DFT results

Calculations on the reaction Al(C2H5)(dmap)* → Al(C2H5)* + dmap* on Al-terminated Ni2Al3(10-11) (dmap: 1-dimethylamino-2-propoxide) with optB88-vdW//rev-vdW-DF2 (remark: the same calculation in rev-vdW-DF2 missed its lab check; DFT didn't follow the whole path) yield a forward barrier E$_a$,fwd, referenced to the adsorbed reactant of 0.82 eV.

With r2SCAN ΔSCF, we obtain for a copper–yttrium defect pair (Cu$_{i}$–Y$_{Hf}$) in monoclinic hafnium(IV) oxide (space group No. 14) (charge -2, atom: O with 1 Cu at 2.00 Å, 2 Hf at 2.07 to 2.12 Å and 1 Y at 2.31 Å, 2.0 Å from the defect) (remark: such values missed their lab check) an O 1s binding energy shift with respect to the corresponding site in the pristine bulk of -0.85 eV, a ΔE$_B$(O 1s) relative to the perfect-crystal O site average of -1.10 eV, an initial-state contribution to the O 1s core-level shift relative to the same site in the perfect crystal of -0.41 eV and a ΔE$_B$(O 1s) due to final-state effects (vs. the same site in the pristine host) of -0.44 eV.

With r2SCAN, we obtain for an ordered alloy with O on 1 of 8 N sites in TiN (space group Fm-3m) (neutral Ti8N7O cell of symmetry Fm-3m, in tension along [100], other stresses relaxed) an ε$_{trans}$ along [010] at ε$_{axial}$ = +1% of -0.2 %, an ε$_{trans}$ along [010] at ε$_{axial}$ = +2.5% of -0.4 %, an ε$_{trans}$ along [010] at ε$_{axial}$ = +5% of -0.9 %, an ε$_{trans}$ along [010] at ε$_{axial}$ = +7.5% of -1.3 %, an ε$_{trans}$ along [010] at ε$_{axial}$ = +10% of -1.6 % and an ε$_{trans}$ along [010] at ε$_{axial}$ = +11.2% of -1.8 %.

Calculations on the GeH(SiH$_3$)$_2$-H + ClO⁻ reaction (Ge-H oxidation in water, cluster model of SiGe) (3 additional explicit water molecules, 1 M etchant, single-step oxidation) with r2SCAN-D4/SMD//B3LYP-D4 (remark: this method missed its lab check; B3LYP-D4 and ωB97M-V disagree, so the saddle may be misplaced; only the oxidant's O transfer was searched, and its Cl transfer may be much faster; ωB97M-V's barriers for Ge and SiGe are far above those from measured etch rates) yield an activation free energy at 25 °C (largest rise from the reactants or any earlier minimum) of 75.2 kJ mol⁻¹ and a log10 of the per-bond transition state theory rate in s⁻¹ at 25 °C in 1 M etchant of -0.4.

With r2SCAN, we obtain for interstitial H atom in the vicinity of the a-HfO$_2$/a-SiO$_2$ interface (0.1 Å inside a-HfO$_2$ from interface 1, coordinated by 1 O (q = +1) or 1 Si (q = -1), E$_F$ = E$_V$ of a-HfO$_2$, H$_2$ molecule reference) (remark: one site in one model; includes a wider rearrangement of the stack; not converged with the cell's size; not checked against measurements) a formation energy for a defect charge of -1 of 3.44 eV.

With r2SCAN ΔSCF on r2SCAN+rVV10 geometries, we obtain for a C atom (in C5MoO5; bonded to O and Mo) of reacted Mo(CO)6 (split into C5MoO5 (on Cu) and CO (on Cu)) on bare Cu(100) surface (adsorbed at a surface density of 0.99 × 10¹⁴ per cm²) (remark: its lab check passed, but had no case like this; other products may be lower; a charge-transfer final state, so the main line may lie higher) an E$_B$(C 1s) (E$_F$ = 0, calibrated to one experimental line) of 286.18 eV.

Calculations on an In atom (bonded to 5 O; 3.77 Å from the defect) at interstitial H (charge +1; as a hydroxyl; nearest metals Ga at 2.3 Å, In at 2.5 Å, Zn at 2.5 Å, In at 2.8 Å and In at 3.4 Å) in amorphous InGaZnO4 with r2SCAN (remark: not checked against measurements; a learned potential made the glass; includes a lasting rearrangement of the glass; without the cell's charged background, about 0.2 eV higher per unit of positive charge; with the core hole its sign may differ) yield a ΔE$_B$(In 1s, initial state) with respect to the pristine-film In average of 0.35 eV and an In 1s binding energy shift without final-state effects, relative to the same atom in the absence of the defect of 0.02 eV.

With r2SCAN, we obtain for a vacancy–iron defect pair (V$_{Ga}$–Fe$_{Ga}$) in wurtzite gallium mononitride (space group No. 186) (μ$_{tot}$(q = -1) = 5 μB, μ$_{tot}$(q = -2) = 6 μB) (remark: may be a broken-symmetry spin state; the spin is unsure; a lower electronic state was found; the carrier's state changes on the way, so the curve is extrapolated; such barriers missed their lab check, and real ones can be far lower) a classical thermal barrier for electron capture from the 1D configuration-coordinate model, starting charge state -1 of 0.09 eV and a Marcus barrier height for electron trapping at the defect with charge -1 of 0.12 eV.

Calculations on the gas-phase silylation Rh(hfac)(CO)2 + SiH2Cl2 → Rh(SiHCl2)(CO)2 + Hhfac (Hhfac: hexafluoroacetylacetone (enol), hfac: hexafluoroacetylacetonate) with PBE0-D3(BJ)//ωB97X-D3(BJ) (remark: not checked against measurements) yield a singlet TS enthalpy at 298 K with respect to the isolated reactants (step 1 of 2) of 42.9 kJ mol⁻¹.

With HSE06, we obtain for a tin–aluminum defect pair (Sn$_{Si}$–Al$_{Si}$) in alpha-quartz silicon(IV) oxide (space group No. 154) (charge +1, spin 1, about C1 symmetry, nucleus: O with 1 Si at 1.61 Å and 1 Al at 1.67 Å, 2.83 Å from the atom with the most spin) (remark: HSE06, which gave the structure, may spread the hole too far) a p-orbital spin population in the atom's PAW sphere of 0.093 electrons.

Calculations on vanadium replacing zirconium in monoclinic zirconium(IV) oxide (charge +2, spin 1/2, about C1 symmetry, nucleus: O with 3 Zr at 2.15 to 2.22 Å and 1 O at 2.42 Å, with the most spin) with HSE06 (remark: a lower, rearranged state exists) yield a principal component of A(¹⁷O) with the smallest absolute value of 69.1 MHz, an intermediate-magnitude principal value of the ¹⁷O hyperfine tensor of 69.9 MHz, a largest-magnitude principal value of the ¹⁷O hyperfine tensor of -289 MHz and a core correction A$_{1c}$ to the ¹⁷O Fermi-contact hyperfine coupling of 103 MHz.

With harmonic transition-state theory on rev-vdW-DF2, we obtain for the reaction Ru(Me-amd)2(CO)2* → Ru(CH3NC(CH3)NCH2)(Me-amd)(CO)2* + H* on Ru(10-15) precovered with 10.6 B per nm² (1.69 nm² cell, Me-amd: N,N'-dimethylacetamidinate) (remark: this method missed its lab check on clean surfaces' barriers; the surface itself rearranges; a bond is so stretched that an adsorbate may be little more than its pieces; the barrier may be far too high, as the path may not begin at the reactant's lowest pose; the search may have missed a lower arrangement of the layer; may be too fast, as any rise to the separated fragments isn't counted) a log10 of the forward rate coefficient in s⁻¹ at 200 °C of 5.9, a log10 of the forward rate coefficient in s⁻¹ at 300 °C of 6.9 and a log10 of the forward rate coefficient in s⁻¹ at 400 °C of 7.7.

Calculations on germanium replacing phosphorus (Ge$_{P}$) in zinc-blende gallium monophosphide (space group No. 216) (charge 0, spin 1/2, about C1 symmetry, nucleus: P with 4 Ga at 2.35 to 2.37 Å, 3.83 Å from the atom with the most spin) with DD-PBE0 on HSE06 geometries (remark: sensitive to the k-mesh; the isotropic part lacks core polarization) yield an isotropic hfcc a(³¹P) of 12.7 MHz and an axial hyperfine parameter b of phosphorus-31 (with A∥ = a + 2b) of 11.5 MHz.

Calculations on the reaction Ti(NMe2)3* → Ti(NMe2)2* + NMe2* (further dissociation; following Ti(NMe2)4 → Ti(NMe2)3* + NMe2*; the grafted Ti is bonded to three O of the surface) on bare anatase TiO2(101) (1.16 nm² cell) with rev-vdW-DF2//r2SCAN+rVV10 (remark: not checked against measurements) yield a reaction energy of 1.06 eV and a reaction energy (to the product, at the best site found) of 0.07 eV.

Calculations on Al(N(CH3)2)2F adsorbed on Al-terminated D023-ZrAl3(110) with rev-vdW-DF2 yield an Al–F bond length in the adsorbate of 1.85 angstrom.

Calculations on an antiparallel bilayer of GaSe-type AlSe on GaSe with its upper layer shifted 5/12 of the cell's long diagonal from AbbA AccA stacking (sites lettered from the bottom, anions in capitals, strained to a common lattice, AbbA BaaB is at 1/3) with r2SCAN+rVV10 (remark: not checked against measurements) yield a relative energy with respect to AbbA BaaB stacking of 7.21 meV per unit cell, an interlayer distance between facing atomic planes of 3.408 angstrom and a dipole potential step (upper vacuum relative to lower vacuum) of 27.6 mV.

Calculations on an extra Mn atom in amorphous HfO2 (charge +1, mean over cells' lowest sites) with r2SCAN (remark: a learned potential made the glass; an electronic state is unsure; charge or spin leaves the guest in some cells) yield a Bader partial charge of manganese of 1.21 e and a total magnetization of 4 Bohr magnetons.

With RPBE//r2SCAN+rVV10, we obtain for the etch step F2(g) → F (on a further Si) + F (on the site's neighbour Si), with none of the surface's bonds parted (the first reaction of F2 near the Si-Si back bond of (*Si)2(*SiH)SiH; doped with P; P in place of a subsurface Si, two bonds from the site) on hydrogen-passivated Si(100)-2×1 surface with one hydrogen atom on each dimer atom (simulation cell of 1.18 nm²) (remark: not checked against measurements; a state is metallic, and so sensitive to the k-mesh; for very heavy doping, and the dopant's effect is uncertain by about 0.1 eV) a reaction energy ΔE$_r$ (product relative to isolated reactants) of -4.57 eV.

With rev-vdW-DF2, we obtain for CH$_3$CH$_2$OH(ads) → CH$_3$CHOH(ads) + H(ads) on Mo(110) at a C$_6$H$_6$ precoverage of 1.7 nm⁻² (in-plane cell area 1.75 nm²) (remark: not checked against measurements) an energy of reaction with all species adsorbed separately of -0.39 eV.

With harmonic transition-state theory on optB88-vdW//rev-vdW-DF2, we obtain for the reaction Ni(iPr-amd)* → Ni* + iPr-amd* on Al-terminated NiAl(100) (iPr-amd: N,N'-diisopropylacetamidinate) (remark: the same calculation in rev-vdW-DF2 missed its lab check on barriers; no saddle was found on the path) a log10 of the forward rate coefficient in s⁻¹ at 200 °C of 6.1, a log10 of the forward rate coefficient in s⁻¹ at 300 °C of 7.5, a log10 of the forward rate coefficient in s⁻¹ at 400 °C of 8.5 and a log10(k$_{rev}$/s⁻¹) at 300 °C, per site at unit coverages of 3.7.

Calculations on vacancy-mediated migration of tungsten in RuSi (ruthenium monosilicide) (space group No. 221) (substitutional on the Si site, paired with V_Si) with optB86b-vdW on r2SCAN geometries (remark: the same calculation in r2SCAN missed its lab check; may not be converged with the cell's size; an upper bound) yield an activation energy of diffusion at a fixed vacancy concentration of 2.99 eV.

Calculations on Zn on La's site in hexagonal La2O3 (space group P-3m1) (charge 0, spin 1/2, about Cs symmetry, nucleus: O with 1 Zn at 2.01 Å and 3 La at 2.43 to 2.53 Å, 3.11 Å from the atom with the most spin, mean of 2 alike) with r2SCAN on HSE06 geometries (remark: a lower, rearranged state exists; in a test radical the isotropic part was over 25% off the all-electron value) yield a ¹⁷O isotropic hyperfine coupling constant of -5.75 MHz and an anisotropic part b of the ¹⁷O hyperfine interaction (A∥ = a$_{iso}$ + 2b) of -7.39 MHz.

With ωB97X-D3(BJ), we obtain for the gas-phase oxidative addition IrH(CO)3 + SiH2Cl2 → IrH(SiH2Cl)Cl(CO)3 a d(Si–Cl) of the broken bond in the product of 2.97 angstrom, a Si–Cl Mayer bond order in the product (broken bond) of 0.14, a distance between the newly bonded Ir and Si atoms in the product of 2.39 angstrom, a Mayer bond order of the new Ir-Si bond in the product of 0.75, a distance between the newly bonded Ir and Cl atoms in the product of 2.38 angstrom and a Mayer bond order of the new Ir-Cl bond in the product of 0.67.

With optB88-vdW//rev-vdW-DF2, we obtain for the reaction SiIN(C(CH3)(NCH(CH3)2))(CH(CH3)2)* → iPr-amd* + SiI* on Ni/Si-terminated NiSi(010) (axes b < a < c) (iPr-amd: N,N'-diisopropylacetamidinate) (remark: not checked against measurements) an energy of reaction with all species adsorbed separately of -0.75 eV.

Calculations on an O atom (bonded to 1 In and 2 Ga at 1.84 to 2.14 Å) in amorphous In-Ga oxide (In:Ga = 1:2) (defect-free, quenched sample 3) with r2SCAN (remark: such values missed their lab check; a learned potential made the glass) yield a ¹⁷O QCC (C_Q) of 5.65 MHz and a quadrupole asymmetry parameter η of 0.27.

With rev-vdW-DF2 on r2SCAN+rVV10 geometries, we obtain for one H2O molecule in amorphous GeSe2 (at one cell's bottleneck, centred 2.38 Å from the nearest atom of the undisturbed glass, closest contact H to Se 2.55 Å) (remark: not checked against measurements; a learned potential made the glass) an E$_a$ for permeation (highest transition state on the easiest route through the glass vs. the free gas) of 0.06 eV and an activation energy for diffusion, from the most stable site to the top of the easiest path through the glass of 0.46 eV.

With r2SCAN, we obtain for F trapped at a vacancy of B in HfB2 (space group P6/mmm) (F next to 3 Hf and 4 B) a shortest fluorine-hafnium distance of 2.01 angstrom, a shortest fluorine-boron distance of 2.34 angstrom and a F offset from the closest perfect-lattice B position (a vacancy) of 1.11 angstrom.

With r2SCAN, we obtain for a single O atom inserted into amorphous W$_4$N (ensemble average over cells) (remark: not checked against measurements; a site's energy may be too low, if the glass itself settled; a most stable site has a host atom moved to another place, and a lower one may have been missed; the glass itself settled at a site, which makes this unsure; a cell of the glass isn't fully settled; the search's rougher settings may have chosen the wrong site or path; a learned potential made the glass) a zero-point correction to the solution energy at the most stable site (from triplet O2 gas) of 0.04 eV.

Calculations on an O atom (in ClMoO2; bonded to Mo, and to Ga of the surface) of reacted MoO2Cl2 (split into ClMoO2 (on Ga and O) and Cl (on Ga)) on clean β-Ga$_2$O$_3$(010) surface (adsorbed at a surface density of 0.73 × 10¹⁴ per cm²) with r2SCAN on r2SCAN+rVV10 geometries (remark: the surface is metastable, as it has a lower form; other products may be lower) yield a Bader charge on O in the ground state of -0.97 e, a Bader charge on core-ionised O, counting the hole's positive charge of -0.64 e and a number of electrons gained by the adsorbate on core-hole formation from Bader analysis, which overestimates the charge transfer of 0.45.

With HSE06-D3(BJ)//r2SCAN+rVV10, we obtain for the etch reaction HfF4(s) + 3 Hacnac(g) → HfF(acnac)3(g) + 3 HF(g) (acnac = 4-iminopent-2-en-2-olate) of bulk crystalline HfF$_4$ (space group C2/c) (remark: only r2SCAN+rVV10 has a lab check's verdict) an energy change of the overall reaction per etched atom of 2.64 eV.

With HSE06 ΔSCF, we obtain for a Si atom (bonded to 1 H at 1.48 Å, 2 O at 1.64 to 1.65 Å and 1 Si at 2.31 Å; bonded to the added H; 0.2 Å into the Si0.75Ge0.25 from the interface) at interstitial H (charge 0; spin moment 1 μB; 0.6 Å into the amorphous SiO2 from the interface) in a stack of SiO2 on Si0.75Ge0.25(001) strained to Si (remark: atoms' shifts narrowly missed their lab check; one small model of the interface; the alloy is an ordered stand-in; the mean of any spin-split line; includes a wider rearrangement of the stack; the frozen core made Si's shifts 12% too large in test molecules) a shift in the silicon 2p core-electron binding energy from its mean inside the pristine Si$_{0.75}$Ge$_{0.25}$ of 1.91 eV.

With r2SCAN, we obtain for argon trapped by the titanium vacancy in TiC (titanium(IV) carbide) (space group No. 225) (Ar coordinated by 5 Ti and 9 C, host C displaced from the lattice sites) a shortest argon-titanium distance of 2.42 angstrom, a shortest argon-carbon distance of 2.62 angstrom, an Ar offset from the closest perfect-lattice C position (a vacancy) of 0.34 angstrom and an Ar displacement from the center of the nearest Ti vacancy of 1.8 angstrom.